First-principles data

With transition-state theory on optB88-vdW//r²SCAN+rVV10, we obtain for the reaction O-[C3H9Si]* + ZnEt2 → O-ZnEt* + [C3H9Si]Et (ZnEt2 = diethylzinc) at a full inhibitor layer of (dimethylamino)trimethylsilane (bound by SiMe3(NMe2) + H* → SiC3H9* + C2H7N; 2.5 per nm²) on amorphous HfO2 with 6.7 OH per nm² (1.19 nm² cell, gas at 10 Pa) (remark: not checked against measurements; one patch of a glass that a learned potential made; with estimated vibrations) a log10 of the first-order rate constant for reaction of the adsorbed species, in s⁻¹, at 250 °C of -10.7.
Calculations on the reaction C4H9S* → C4H9* + S* at a full inhibitor layer of butanethiol (bound by BuSH → C4H9S* + ½ H2; 6.1 per nm²) on pristine W(110) (A = 1.48 nm² per cell) with r²SCAN+rVV10 yield a S–C separation at the saddle point for the bond that breaks of 2.47 Å, a lower bound on the saddle-point imaginary frequency of 143 cm⁻¹ and a ZPE correction to E$_{a}$ of -0.06 eV.
Calculations on the reaction MoCl5 → MoCl4* + Cl* at a full inhibitor layer of benzoic acid (bound by PhCOOH + OH* → C7H5O2* + H2O; 4.5 per nm²), less one molecule per cell, on amorphous Al$_{2}$O$_{3}$ surface with an OH density of 7.2 nm⁻² (A = 1.11 nm² per cell) with optB88-vdW//r²SCAN+rVV10 (remark: not checked against measurements; a product has no bond to the surface, and might desorb; a surface atom is drawn up, over an unknown barrier; one patch of a glass that a learned potential made; the slab has a lower form) yield a reaction energy with the products still adsorbed, referenced to the separated reactants of -1.19 eV.
Calculations on bis(ethylcyclopentadienyl)ruthenium adsorbed on a full inhibitor layer of phenol (bound by phenol + OH* → C6H5O* + H2O; 4.1 per nm²), less one molecule per cell, on amorphous SiO$_{2}$ surface with an OH density of 4.1 nm⁻² (A = 1.45 nm² per cell) with HSE06-D3(BJ)//r²SCAN+rVV10 (remark: not checked against measurements; one patch of a glass that a learned potential made; the slab has a lower form) yield a molecular adsorption energy, E(surface + molecule) − E(surface) − E(molecule) of -0.94 eV.